formula  system  theory  remark  Rice-Wang change in the work of separation per solute atom (negative if embrittling) (solute at its most stable site on either fracture surface) [eV]
Si at the Σ11 symmetric tilt grain boundary of bcc Mo with boundary plane (332) and tilt axis [1-10]  solute coverage of one atom per 0.93 nm²  DFT (PBEsol)  only its sign in r2SCAN was checked against measurements  -0.76